Simulation summary

[HSE06-D3(BJ)//r2SCAN+rVV10] OH-terminated amorphous Al2O3 (7.2 OH nm⁻²), TiCl4 adsorbed, lateral cell area: 1.11 nm² (remark: not checked against measurements; one patch of a glass that a learned potential made; the slab has a lower form): molecular E_ads, negative for exothermic adsorption = -1.75 eV
[ωB97M-V//ωB97X-D3(BJ)] gaseous SiEt3, name: triethylsilicon: adiabatic electron affinity = 1.06 eV
[ωB97M-V//ωB97X-D3(BJ)] gaseous SnMeBr, name: bromo(methyl)tin: tin 5p content of the orbital vacated by vertical electron removal = 30 %, carbon 2p content of the orbital vacated by vertical electron removal = 24 %, tin 5s content of the orbital vacated by vertical electron removal = 20 %, bromine 4p content of the orbital vacated by vertical electron removal = 18 %, √⟨r²⟩ of the orbital emptied upon vertical ionization = 2.1 Å
[transition-state theory on r2SCAN+rVV10] clean W(110) surface, diethyl disulfide adsorbed, lateral cell area: 1.13 nm² (remark: a lower, reacted state exists): molecular desorption activation energy from the local Arrhenius slope at 250 °C = 2.48 eV, base-10 logarithm of the Arrhenius A factor for non-dissociative desorption in s⁻¹ at 250 °C = 17.7, log10 of the first-order rate constant for molecular desorption in s⁻¹ at 150 °C = -11.8, log10 of the first-order rate constant for molecular desorption in s⁻¹ at 250 °C = -6.2, log10 of the first-order rate constant for molecular desorption in s⁻¹ at 350 °C = -2.3, log10 of the first-order rate constant for molecular desorption in s⁻¹ at 450 °C = 0.4
[LAK + Landauer transport] C interstitial at the asymmetric Σ17 (1 -5 5)/(-7 -1 1) grain boundary in bcc Mo (misorientation 61.9°), site no. 48 of 64 in order of increasing energy from a machine-learning potential, 0.71 solutes per nm² (remark: the same calculation in r2SCAN missed its lab check on pure metals' clean boundaries): increase in resistance-area product over the clean boundary = 0.053 fΩ m², ASR (area-specific resistance) = 1.08 fΩ m², average reflection probability R for electrons incident from the (1 -5 5) grain = 54.3 %, average reflection probability R for electrons incident from the (-7 -1 1) grain = 57.0 %, area-normalized Landauer conductance = 0.5162 ×10¹⁵ S/m²
[PBEsol ΔSCF on r2SCAN+rVV10 geometries] amorphous InGaZnO4 with a surface OH density of 6.9 nm⁻², Cl atom (bonded to Hf; accepting an H bond from O; Cl-Hf 2.43 Å) of intact adsorbed HfCl4, areal coverage of 0.86 per square nanometer (remark: its lab check passed, but had no case like this; one small patch, and a learned potential made the glass; the surface is metastable, as it has a lower form; a bond of the surface opens): binding energy Eb of the chlorine 2p3/2 level with respect to the vacuum level of the surface without adsorbates (calibrated to one measured line) = 202.45 eV
[rev-vdW-DF2] CH3CH2C(O)CHCCC adsorbed on Ir(211) (remark: this method missed its lab check): formation energy relative to CH4(g), H2O(g) and H2(g) = 6.53 eV
[HSE06 on r2SCAN geometries] a-InGaZnO (In:Ga:Zn = 2:1:2), Zn atom (neighbours O at 1.91, 1.96, 2.11 and 2.13 Å; H at 1.68 Å; nearest metal Ga at 2.89 Å; 1.68 Å from the defect) at interstitial H (charge 0; as H on metal; nearest metals Zn at 1.7 Å, Ga at 2.0 Å, In at 2.9 Å, In at 3.0 Å and Ga at 3.2 Å) (remark: a learned potential made the glass; the structure isn't a minimum in HSE06; this form is never the stable one in HSE06): atomic s spin population ρs in the PAW sphere = -0.001 electrons, p-orbital spin population in the atom's PAW sphere = 0.013 electrons, d-orbital spin population in the atom's PAW sphere = 0.071 electrons
[HSE06 on r2SCAN geometries] amorphous InZnO_x (In/Zn = 5/1), O atom (bonded to 2 In and 1 Zn; to 3 In and 1 Zn without the defect; 3.12 Å from the defect) at an O vacancy holding one H (charge +1; as H on metal; the missing O was bonded to 1 In and 2 Zn; nearest metals In at 1.8 Å, Zn at 2.1 Å, Zn at 2.7 Å, In at 3.6 Å and In at 3.6 Å) (remark: such values missed their lab check; a learned potential made the glass): C_Q(¹⁷O) = 4.81 MHz
[HSE06 on r2SCAN geometries] amorphous GaZnO_x (Ga/Zn = 1/1), O atom (bonded to 1 Ga and 2 Zn; 3.96 Å from the defect) at interstitial H (charge +1; as a hydroxyl; nearest metals Ga at 2.2 Å, Zn at 2.4 Å, Zn at 2.5 Å, Zn at 2.6 Å and Ga at 2.7 Å) (remark: such values missed their lab check; a learned potential made the glass): C_Q(¹⁷O) = 4.49 MHz
[HSE06-D3(BJ)//r2SCAN+rVV10] 2×2-reconstructed AlN(0001) surface with N adatoms and H coverage, reaction Ga(CH3)3(g) + H* → Ga(CH3)2* + CH4(g) (exchange with a surface group; the molecule's C atom bonds to the surface group's H atom, and the rest of the molecule stays on the surface) at a surface N adatom, 1.00 nm² slab cell (remark: not checked against measurements): energy of adsorption before reaction, with negative values for bound states = -1.20 eV, E_rxn (separated products vs. separated reactants) = -1.04 eV, energy of the adsorbed products relative to the separated reactants, before desorption = -1.34 eV, desorption energy of the gaseous product = 0.29 eV
[rev-vdW-DF2] N(CH3)3 on Pt(111) (remark: this method missed its lab check on binding energies): harmonic free energy of adsorption at 10 Pa and 200 °C = -0.10 eV, harmonic free energy of adsorption at 10 Pa and 300 °C = 0.15 eV, harmonic free energy of adsorption at 10 Pa and 400 °C = 0.41 eV
[r²SCAN] zinc- and hafnium-codoped wurtzite AlN, with 16.7% and 16.7% of cation sites occupied, respectively, (0001) film, +1% biaxial strain, one Al32Zn8Hf8N48 SQS (remark: not checked against measurements): static dielectric constant perpendicular to c at fixed strain = 9.68, static dielectric tensor component ε33 at fixed strain = 13.50
[r2SCAN-D4//PBE0-D3(BJ)] gas-phase reaction CH2CHCCH → CHCCCH + H2 (remark: not checked against measurements): reaction enthalpy at 298 K = 174.7 kJ/mol
[HISS] oxygen interstitial defect in a-Ga-Zn-O, Ga/Zn = 2/1, at a site where it rests at charge 0 as a peroxide ion, with O bonded to Ga at 1.89 Å, Ga at 2.00 Å, Zn at 2.45 Å, and O bonded to Zn at 1.97 Å, Ga at 2.07 Å, Fermi level at the conduction band minimum, against ½O2 (remark: a learned potential made the glass; not checked against measurements, and a related check on crystals missed; a single hole may be bound too weakly; one site in one model): energy required to form the defect in charge state -1 = -0.10 eV
[a collision-limit estimate on PBE0-D3(BJ)] gas-phase reaction Mo(NtBu)2(NMe2)2 → Mo(NtBu)2(NMe2) + NMe2 (remark: not checked against measurements): log10(k∞,max/s⁻¹) at 200 °C = -13.1, log10(k∞,max/s⁻¹) at 300 °C = -7.3, log10(k∞,max/s⁻¹) at 400 °C = -3.2
[r2SCAN-D4//PBE0-D3(BJ)] gas-phase reaction Hf(N(CH3)2)4 → Hf(N(CH3)2)3 + N(CH3)2 (remark: not checked against measurements): reaction enthalpy at 298 K = 362.4 kJ/mol
[HSE06+rVV10 on r2SCAN+rVV10 geometries] In single atom + V_S(top) + V_S(bottom), same column, in free-standing 1H-MoS2 monolayer (remark: the same calculation in r2SCAN+rVV10 missed its lab check): Eb at the lowest-energy site, relative to the free atom (positive = bound) = 2.78 eV, energy at the penetration transition state, referenced to the free atom = 0.72 eV, energy at the most stable site relative to an adatom on the pristine sheet = -1.30 eV, energy at the top of the pass-through path measured from the adatom state on the pristine monolayer = 2.21 eV
[DFT-LDA] polar orthorhombic (Pca21) Hf0.5Zr0.5O2 with Ge on 3.12% of the cation sites and Ti on 3.12% of the cation sites, stress-free, one quasi-random Hf15Zr15GeTiO64 cell, single domain, axis 1 the long one and 3 along the polarization as counted from fluorite (remark: not checked against measurements): piezo coefficient d33 = -2.9 pm/V, piezo coefficient d31 = -3.0 pm/V, piezo coefficient d32 = -2.4 pm/V, piezo coefficient d15 = -3.6 pm/V, piezo coefficient d24 = 10.2 pm/V, thin-film piezoelectric coefficient d33,f along c, substrate-clamped = -4.62 pm/V
[ωB97X-D3(BJ)] gaseous Mo(NH2)3⁺, triplet, cation of: triamidomolybdenum: zero-point energy EZP = 2.084 eV
[TASK] O-deficient site (V_O) with 2 H added, close to the a-Al2O3/a-InGa3Zn2O8 interface, distance from interface 2 into the amorphous InGa3Zn2O8: 0.8 Å (remark: one site in one model; the glass itself may hold the carrier; the passivant doesn't stay bonded at the defect; an unsure charge correction; the same calculation in HSE06 missed its lab check): defect level (+4/+2) above EV of a-InGa3Zn2O8 = 2.06 eV
[ωB97X-D3(BJ)] transition state of the gas-phase reaction Si(CH3)3(NHSi(CH3)3) + cyclo[OSiH2OSiH2] → Si(CH3)3(NHSiH2OSiH2OSi(CH3)3), singlet path; second reactant: a molecular model of a siloxane ring of two Si; surface modeled: silica: magnitude of the imaginary vibrational frequency = 155 cm⁻¹, total Hirshfeld charge of the reactant 1 fragment = 0.22 e
[RPBE//r2SCAN+rVV10] pristine (100) surface of TiN, reaction Si2Cl6 → SiCl3* + SiCl3*, lateral cell area: 1.16 nm² (remark: not checked against measurements): reaction energy with the products still adsorbed and the surface annealed, referenced to the separated reactants = -0.57 eV
[harmonic transition-state theory on RPBE//rev-vdW-DF2] Al(C2H5)Br(ads) → Al(C2H5)(ads) + Br(ads) on Al-terminated Al3Ti(110): log10 of the forward rate constant in s⁻¹ at 200 °C = 11.3, log10 of the forward rate constant in s⁻¹ at 300 °C = 11.5, log10 of the forward rate constant in s⁻¹ at 400 °C = 11.6, log10 of the reverse rate coefficient in s⁻¹ per surface site at 300 °C, for unit coverages of the reacting species = 11.9
[r²SCAN] monoclinic HfO2 (space group P21/c), Zr on Hf's site next to interstitial O, charge -2 (remark: such values missed their lab check, which had only other elements; the frozen core may make Hf's shifts 10 to 20% too large): initial-state Hf 4f core-level binding energy shift relative to the pristine crystal for an atom 2.6 Å from the defect center = -0.57 eV, initial-state Hf 4f core-level binding energy shift relative to the pristine crystal for an atom 3.1 Å from the defect center = -0.48 eV
[r2SCAN+rVV10] Hf(NMe2)4 adsorbed on fluorinated wurtzite ZnO(10-10), with 11.9 F per nm², intact molecule, surface coverage 0.50 nm^-2 (remark: the surface is metastable, as it has a lower form; a bond of the surface opens): energy cost of deforming the surface to its adsorbed geometry = 2.02 eV, adsorbate strain energy (distortion/interaction analysis) = 1.45 eV, interaction energy of the strained adsorbate and surface in the distortion/interaction analysis = -6.41 eV, change in nonlocal dispersion energy on adsorption = -0.80 eV
[r²SCAN] amorphous GaZnO_x (Ga/Zn = 5/1), Zn atom (neighbours O at 1.93, 1.96, 2.02 and 2.24 Å; nearest metal Ga at 2.89 Å; 4.42 Å from the defect) at an O vacancy holding one H (charge 0; as H on metal; the missing O was bonded to 3 Ga; nearest metals Ga at 1.9 Å, Ga at 1.9 Å, Ga at 2.0 Å, Ga at 3.6 Å and Zn at 3.7 Å) (remark: a learned potential made the glass; this form is never the stable one in HSE06): atomic s spin population ρs in the PAW sphere = 0.004 electrons, p-orbital spin population in the atom's PAW sphere = 0.002 electrons, d-orbital spin population in the atom's PAW sphere = 0.002 electrons
[detailed balance with unit sticking on r2SCAN+rVV10//rev-vdW-DF2] IrF5 on Al/Ir-terminated IrAl(110) (remark: the same calculation in rev-vdW-DF2 missed its lab check on binding energies; some starts fell apart, so it may be short-lived): log10 of the desorption rate constant in s⁻¹ at 200 °C = -46.5, log10 of the desorption rate constant in s⁻¹ at 300 °C = -35.0, log10 of the desorption rate constant in s⁻¹ at 400 °C = -27.1
[r2SCAN-D4//ωB97X-D3(BJ)] gaseous PhCN, name: benzonitrile: adiabatic ionization energy = 9.37 eV
[HSE06 ΔSCF on r2SCAN+rVV10 geometries] dried amorphous SiO2, with strained, exposed Si and 1.4 free OH per nm², surface Si atom (bonded to 4 O, and to N of the adsorbate; 1.5 Å below the adsorbate-free surface's top heavy atom) beside intact adsorbed HNMe2, coverage 0.69 per nm² (remark: its lab check passed, but had no case like this; one small patch, and a learned potential made the glass; the surface is metastable, as it has a lower form): binding energy Eb of the silicon 2p3/2 level with respect to the vacuum level of the surface without adsorbates (calibrated to one measured line) = 109.24 eV, Si 2p3/2 binding energy shift relative to the substrate peak = 0.39 eV
[HSE06 (relaxed in HSE06) + transition-state theory with r2SCAN prefactors] hydrogen interstitial (H_i) in a-In-Ga-Zn-O with In:Ga:Zn = 1:1:2, averaged over sites (remark: a learned potential made the glass; not checked against measurements; only 11 of 32 sites gave a value; in r2SCAN it would probably ionise first at some sites; a larger cell would probably lower r2SCAN's barrier at most sites): log10 k_hop(100 °C) in s⁻¹, minimum-Ea transfer of H from a metal cation to a lattice oxygen giving OH, charge state -1 = -2.6, log10 k_hop(250 °C) in s⁻¹, minimum-Ea transfer of H from a metal cation to a lattice oxygen giving OH, charge state -1 = 2.0, log10 k_hop(400 °C) in s⁻¹, minimum-Ea transfer of H from a metal cation to a lattice oxygen giving OH, charge state -1 = 4.5
[ωB97M-V/SMD//B3LYP-D4] splitting of the silicon model compound Si(OH)3-SiH2OH at the Si-Si bond by the F⁻ anion in water, associative pathway, 3 additional explicit waters, etchant concentration 1 mol/L (remark: this method missed its lab check; a lower path may exist): overall free-energy barrier ΔG‡ (25 °C, largest climb from the reactants or any earlier minimum) = 55.2 kJ/mol, base-10 logarithm of the per-bond Eyring rate in s⁻¹ at 25 °C and an etchant concentration of 1 mol L⁻¹ = 3.1, log_10 of the second-order transition-state theory rate constant per bond in M⁻¹ s⁻¹ (25 °C, dilute limit) = 3.1